r2SCAN shifted to the HSE06 gap gives K2CuP2O7 (space group Pnma) a n∞ of 1.56, an electronic part of the relative permittivity (εel) of 2.45, a real part of the complex refractive index at 589 nm of 1.58, a Δn(λ → ∞) of 0.087, an optical birefringence at 589 nm of 0.105 and an Abbe number (νd) of 42.